| crystal | case | functional | remark | result |
|---|---|---|---|---|
| reaction Ta(cyclo[CCHCHCHCH])(Cp)* → Ta(Cp)* + cyclo[CCHCHCHCH]* on N-terminated ε-TaN(10-11) | - | rev-vdW-DF2 | this method puts whole depositions too far uphill; an adsorbate's ring lies on the surface, and has nearly left its metal | reaction energy (each species adsorbed separately) 0.24 eV |
| wurtzite AlN with Ca on 25% of the cation sites and Sn on 25% of the cation sites | stress-free, one quasi-random Al24Ca12Sn12N48 cell | HSE06 on r²SCAN+rVV10 geometries | this method missed its lab check | calculated band gap (counting any defect levels) 1.5 eV |